Simulation summary

R-3m Bi2Se3(0001) on I4/mmm SrO2(001) | r2SCAN+rVV10 with HSE06 band edges | VBO (Bi2Se3 − SrO2) 0.19 eV
R-3c LaAlO3(11-20) on Pnma YAlO3(001) | r2SCAN+rVV10 with HSE06 band edges | VBO (LaAlO3 − YAlO3) 0.09 eV | CBO (LaAlO3 − YAlO3) -2.02 eV
RbBr (100) (Fm-3m) grown on GaP (100) (F-43m) | r2SCAN+rVV10 with HSE06 band edges | VBO (RbBr − GaP) -2.39 eV | CBO (RbBr − GaP) 0.76 eV
MoS2 (0001) (R3m) grown on CuRhO2 (10-11) (R-3m) | r2SCAN+rVV10 with HSE06 band edges | VBO (MoS2 − CuRhO2) 0.21 eV | CBO (MoS2 − CuRhO2) -0.67 eV
Fd-3m C(110) on I-42d CuAlS2(110) | r2SCAN+rVV10 with HSE06 band edges | VBO (C − CuAlS2) 0.08 eV | CBO (C − CuAlS2) 2.25 eV
Ga4GeO8 (20-1) (C2/m) grown on BaSi2O5 (100) (Pnma) | r2SCAN+rVV10 with HSE06 band edges | VBO (Ga4GeO8 − BaSi2O5) -0.59 eV | CBO (Ga4GeO8 − BaSi2O5) -3.03 eV
MoTe2 (0001) (P63/mmc) grown on PbS (100) (Fm-3m) | r2SCAN+rVV10 with HSE06 band edges | VBO (MoTe2 − PbS) -0.57 eV
TeO3 (10-11) (R-3c) grown on SrCaSi (100) (Pnma) | r2SCAN+rVV10 with HSE06 band edges | VBO (TeO3 − SrCaSi) -2.17 eV | CBO (TeO3 − SrCaSi) 0.14 eV
ZnGeP2 (110) (I-42d) grown on Ga2AsP (112) (P-4m2) [zincblende (110)], coincidence cell 3 | r2SCAN+rVV10 with HSE06 band edges (remark: not checked against measurements) | VBO (ZnGeP2 − Ga2AsP) -0.22 eV | CBO (ZnGeP2 − Ga2AsP) -0.12 eV
Cmc21 Ge2ON2(110) on F-43m ZnS(110) | r2SCAN+rVV10 with HSE06 band edges | VBO (Ge2ON2 − ZnS) -0.34 eV | CBO (Ge2ON2 − ZnS) 0.71 eV
InP (100) (F-43m) grown on MgO (100) (Fm-3m) | r2SCAN+rVV10 with HSE06 band edges | VBO (InP − MgO) 2.35 eV | CBO (InP − MgO) -2.96 eV
CuBr (110) (F-43m) grown on InGaP2 (100) (P-4m2) [zincblende (110)], coincidence cell 3 | r2SCAN+rVV10 with HSE06 band edges (remark: this method missed its lab check) | VBO (CuBr − InGaP2) 0.18 eV | CBO (CuBr − InGaP2) 0.59 eV